DFT results

* interstitial H in amorphous InGaZnO4 of low density (4.75 g/cm³), charge -1, as a hydroxyl whose O is bonded to Zn at 1.90 Å, In at 2.12 Å, with the next O 1.73 Å from H: r2SCAN (remark: a learned potential made the glass; this method's wavenumbers just missed their lab check) harmonic ν(O-H) 3160 cm-1, O-H bond length 0.992 Å, net Bader charge of H 0.63 e
* H interstitial in amorphous Ga-Zn-O (Ga:Zn = 5:1), charge +1, as a hydroxyl whose O is bonded to Ga at 1.87 Å, Ga at 1.94 Å, with the next O 1.62 Å from H: r2SCAN (remark: a learned potential made the glass; this method's wavenumbers just missed their lab check) harmonic ν(O-H) 3085 cm-1, O-H bond length 0.994 Å, net Bader charge of H 0.63 e
* H interstitial in amorphous In-Zn-O (In:Zn = 5:1), charge -1, as a hydroxyl whose O is bonded to Zn at 2.03 Å, In at 2.18 Å, In at 2.36 Å, with the next O 1.62 Å from H: r2SCAN (remark: a learned potential made the glass; this method's wavenumbers just missed their lab check) harmonic ν(O-H) 3004 cm-1, O-H bond length 1.000 Å, net Bader charge of H 0.62 e
* H interstitial in amorphous In-Ga-Sn-O (In:Ga:Sn = 4:1:1), charge +1, as a hydroxyl whose O is bonded to Ga at 1.96 Å, In at 2.14 Å, In at 2.61 Å, with the next O 1.43 Å from H: r2SCAN (remark: a learned potential made the glass; this method's wavenumbers just missed their lab check) harmonic ν(O-H) 2388 cm-1, O-H bond length 1.032 Å, net Bader charge of H 0.62 e
* H interstitial in amorphous In-Ga-Zn-O (In:Ga:Zn = 2:3:1), charge +1, as a hydroxyl whose O is bonded to Ga at 1.85 Å, In at 2.21 Å, with the next O 1.71 Å from H: r2SCAN (remark: a learned potential made the glass; this method's wavenumbers just missed their lab check) harmonic ν(O-H) 3042 cm-1, O-H bond length 1.000 Å, net Bader charge of H 0.63 e
* interstitial H in amorphous In-Ga-Zn oxide (In:Ga:Zn = 1:3:2), charge +1, as a hydroxyl whose O is bonded to Ga at 1.95 Å, Ga at 1.99 Å, with the next O 2.35 Å from H: r2SCAN (remark: a learned potential made the glass; this method's wavenumbers just missed their lab check) harmonic ν(O-H) 3604 cm-1, O-H bond length 0.974 Å, net Bader charge of H 0.61 e
* interstitial H in amorphous In-Ga oxide (In:Ga = 1:1), charge +1, as a hydroxyl whose O is bonded to Ga at 1.87 Å, Ga at 1.88 Å, with the next O 1.57 Å from H: r2SCAN (remark: a learned potential made the glass; this method's wavenumbers just missed their lab check) harmonic ν(O-H) 2770 cm-1, O-H bond length 1.014 Å, net Bader charge of H 0.64 e
* interstitial H in amorphous In-Ga-Zn oxide (In:Ga:Zn = 2:1:2), charge -1, as a hydroxyl whose O is bonded to Ga at 1.82 Å, Zn at 1.99 Å, with the next O 1.7 Å from H: r2SCAN (remark: a learned potential made the glass; this method's wavenumbers just missed their lab check) harmonic ν(O-H) 3036 cm-1, O-H bond length 1.000 Å, net Bader charge of H 0.63 e
* H interstitial in amorphous In-Ga-Zn-O (In:Ga:Zn = 1:1:4), charge +1, as a hydroxyl whose O is bonded to Ga at 1.88 Å, Zn at 2.05 Å, Zn at 2.24 Å, with the next O 1.62 Å from H: r2SCAN (remark: a learned potential made the glass; this method's wavenumbers just missed their lab check) harmonic ν(O-H) 2859 cm-1, O-H bond length 1.010 Å, net Bader charge of H 0.63 e
* interstitial H in amorphous In-Ga oxide (In:Ga = 1:2), charge -1, as a hydroxyl whose O is bonded to Ga at 2.02 Å, In at 2.26 Å, In at 2.35 Å, with the next O 1.71 Å from H: r2SCAN (remark: a learned potential made the glass; this method's wavenumbers just missed their lab check) harmonic ν(O-H) 3146 cm-1, O-H bond length 0.994 Å, net Bader charge of H 0.62 e
* H interstitial in amorphous Ga-Zn-O (Ga:Zn = 1:5), charge +1, as a hydroxyl whose O is bonded to Zn at 2.02 Å, Zn at 2.11 Å, Zn at 2.12 Å, with the next O 2.31 Å from H: r2SCAN (remark: a learned potential made the glass; this method's wavenumbers just missed their lab check) harmonic ν(O-H) 3700 cm-1, O-H bond length 0.968 Å, net Bader charge of H 0.56 e
* H interstitial in amorphous In-Ga-O (In:Ga = 3:1), charge -1, as a hydroxyl whose O is bonded to In at 2.21 Å, In at 2.22 Å, with the next O 1.79 Å from H: r2SCAN (remark: a learned potential made the glass; this method's wavenumbers just missed their lab check) harmonic ν(O-H) 3322 cm-1, O-H bond length 0.987 Å, net Bader charge of H 0.61 e
* interstitial H in amorphous Ga2O3, charge +1, as a hydroxyl whose O is bonded to Ga at 1.88 Å, Ga at 1.99 Å, with the next O 1.92 Å from H: r2SCAN (remark: a learned potential made the glass; this method's wavenumbers just missed their lab check) harmonic ν(O-H) 3393 cm-1, O-H bond length 0.983 Å, net Bader charge of H 0.62 e
* H interstitial in amorphous In-Zn-O (In:Zn = 1:5), charge +1, as a hydroxyl whose O is bonded to Zn at 2.00 Å, Zn at 2.00 Å, Zn at 2.02 Å, with the next O 1.54 Å from H: r2SCAN (remark: a learned potential made the glass; this method's wavenumbers just missed their lab check) harmonic ν(O-H) 2591 cm-1, O-H bond length 1.022 Å, net Bader charge of H 0.62 e
* interstitial H in amorphous In-Ga-Zn oxide (In:Ga:Zn = 3:2:1), charge -1, as a hydroxyl whose O is bonded to Ga at 1.90 Å, Zn at 1.95 Å, In at 2.65 Å, with the next O 1.54 Å from H: r2SCAN (remark: a learned potential made the glass; this method's wavenumbers just missed their lab check) harmonic ν(O-H) 2919 cm-1, O-H bond length 1.002 Å, net Bader charge of H 0.62 e
* H interstitial in amorphous In-Ga-Zn-O (In:Ga:Zn = 2:2:1), charge +1, as a hydroxyl whose O is bonded to Zn at 1.99 Å, In at 2.15 Å, with the next O 1.7 Å from H: r2SCAN (remark: a learned potential made the glass; this method's wavenumbers just missed their lab check) harmonic ν(O-H) 3273 cm-1, O-H bond length 0.986 Å, net Bader charge of H 0.61 e
* H interstitial in amorphous In-Sn-Zn-O (In:Sn:Zn = 3:1:2), charge -1, as a hydroxyl whose O is bonded to Zn at 2.02 Å, In at 2.23 Å, In at 2.38 Å, with the next O 1.47 Å from H: r2SCAN (remark: a learned potential made the glass; this method's wavenumbers just missed their lab check) harmonic ν(O-H) 2546 cm-1, O-H bond length 1.024 Å, net Bader charge of H 0.62 e
* H interstitial in amorphous In-Ga-Zn-O (In:Ga:Zn = 5:1:6), charge +1, as a hydroxyl whose O is bonded to Zn at 1.99 Å, Zn at 2.08 Å, Zn at 2.14 Å, with the next O 1.75 Å from H: r2SCAN (remark: a learned potential made the glass; this method's wavenumbers just missed their lab check) harmonic ν(O-H) 3102 cm-1, O-H bond length 0.998 Å, net Bader charge of H 0.62 e
* H interstitial in amorphous In-Ga-Zn-O (In:Ga:Zn = 1:2:1), charge -1, as a hydroxyl whose O is bonded to In at 2.26 Å, Zn at 2.34 Å, Zn at 2.42 Å, In at 2.64 Å, with the next O 2.55 Å from H: r2SCAN (remark: a learned potential made the glass; this method's wavenumbers just missed their lab check) harmonic ν(O-H) 3649 cm-1, O-H bond length 0.968 Å, net Bader charge of H 0.52 e
* interstitial H in amorphous In-Ga oxide (In:Ga = 1:5), charge +1, as a hydroxyl whose O is bonded to Ga at 1.87 Å, In at 2.19 Å, with the next O 1.42 Å from H: r2SCAN (remark: a learned potential made the glass; this method's wavenumbers just missed their lab check) harmonic ν(O-H) 2297 cm-1, O-H bond length 1.040 Å, net Bader charge of H 0.63 e
* H interstitial in amorphous Ga-Zn-O (Ga:Zn = 1:2), charge -1, as a hydroxyl whose O is bonded to Zn at 2.06 Å, Zn at 2.08 Å, Zn at 2.08 Å, with the next O 2.71 Å from H: r2SCAN (remark: a learned potential made the glass; this method's wavenumbers just missed their lab check) harmonic ν(O-H) 3644 cm-1, O-H bond length 0.968 Å, net Bader charge of H 0.54 e
* H interstitial in amorphous In-Ga-Zn-O (In:Ga:Zn = 3:1:2), charge -1, as a hydroxyl whose O is bonded to Zn at 2.08 Å, In at 2.24 Å, In at 2.24 Å, with the next O 2.22 Å from H: r2SCAN (remark: a learned potential made the glass; this method's wavenumbers just missed their lab check) harmonic ν(O-H) 3631 cm-1, O-H bond length 0.971 Å, net Bader charge of H 0.56 e
* H interstitial in amorphous In-Ga-Zn-O (In:Ga:Zn = 4:2:3), charge +1, as a hydroxyl whose O is bonded to Ga at 1.89 Å, Zn at 1.93 Å, with the next O 1.77 Å from H: r2SCAN (remark: a learned potential made the glass; this method's wavenumbers just missed their lab check) harmonic ν(O-H) 3158 cm-1, O-H bond length 0.995 Å, net Bader charge of H 0.62 e
* H interstitial in amorphous In-Ga-Zn-O (In:Ga:Zn = 2:1:3), charge -1, as a hydroxyl whose O is bonded to Ga at 1.88 Å, Ga at 1.96 Å, with the next O 1.62 Å from H: r2SCAN (remark: a learned potential made the glass; this method's wavenumbers just missed their lab check) harmonic ν(O-H) 3208 cm-1, O-H bond length 0.987 Å, net Bader charge of H 0.62 e
* H interstitial in amorphous Ga-Zn-O (Ga:Zn = 2:1), charge -1, as a hydroxyl whose O is bonded to Ga at 1.88 Å, Zn at 2.01 Å, with the next O 2.23 Å from H: r2SCAN (remark: a learned potential made the glass; this method's wavenumbers just missed their lab check) harmonic ν(O-H) 3666 cm-1, O-H bond length 0.969 Å, net Bader charge of H 0.59 e
* interstitial H in amorphous In-Ga oxide (In:Ga = 2:1), charge +1, as a hydroxyl whose O is bonded to Ga at 1.96 Å, Ga at 2.28 Å, In at 2.28 Å, with the next O 1.84 Å from H: r2SCAN (remark: a learned potential made the glass; this method's wavenumbers just missed their lab check) harmonic ν(O-H) 3259 cm-1, O-H bond length 0.990 Å, net Bader charge of H 0.61 e
* H interstitial in amorphous In-Zn-O (In:Zn = 1:3), charge +1, as a hydroxyl whose O is bonded to Zn at 1.99 Å, Zn at 2.12 Å, In at 2.18 Å, with the next O 1.47 Å from H: r2SCAN (remark: a learned potential made the glass; this method's wavenumbers just missed their lab check) harmonic ν(O-H) 2669 cm-1, O-H bond length 1.015 Å, net Bader charge of H 0.62 e
* H interstitial in amorphous In-Zn-O (In:Zn = 1:1), charge -1, as a hydroxyl whose O is bonded to Zn at 1.93 Å, Zn at 1.94 Å, with the next O 1.82 Å from H: r2SCAN (remark: a learned potential made the glass; this method's wavenumbers just missed their lab check) harmonic ν(O-H) 3385 cm-1, O-H bond length 0.980 Å, net Bader charge of H 0.61 e
* interstitial H in amorphous In-Ga-Zn oxide (In:Ga:Zn = 3:1:1), charge +1, as a hydroxyl whose O is bonded to Ga at 1.93 Å, Ga at 2.11 Å, In at 2.62 Å, with the next O 1.91 Å from H: r2SCAN (remark: a learned potential made the glass; this method's wavenumbers just missed their lab check) harmonic ν(O-H) 3422 cm-1, O-H bond length 0.982 Å, net Bader charge of H 0.61 e
* H interstitial in amorphous In-Ga-Zn-O (In:Ga:Zn = 4:1:1), charge +1, as a hydroxyl whose O is bonded to Zn at 1.99 Å, Ga at 2.07 Å, In at 2.24 Å, with the next O 1.49 Å from H: r2SCAN (remark: a learned potential made the glass; this method's wavenumbers just missed their lab check) harmonic ν(O-H) 2533 cm-1, O-H bond length 1.025 Å, net Bader charge of H 0.63 e
* H interstitial in amorphous In-Ga-Zn-O (In:Ga:Zn = 1:3:6), charge +1, as a hydroxyl whose O is bonded to Ga at 1.96 Å, Zn at 2.00 Å, with the next O 1.94 Å from H: r2SCAN (remark: a learned potential made the glass; this method's wavenumbers just missed their lab check) harmonic ν(O-H) 3528 cm-1, O-H bond length 0.976 Å, net Bader charge of H 0.59 e
* H interstitial in amorphous In-W-O (In:W = 14:1), charge +1, as a hydroxyl whose O is bonded to In at 2.11 Å, In at 2.20 Å, In at 2.25 Å, with the next O 1.64 Å from H: r2SCAN (remark: a learned potential made the glass; this method's wavenumbers just missed their lab check) harmonic ν(O-H) 2936 cm-1, O-H bond length 1.007 Å, net Bader charge of H 0.62 e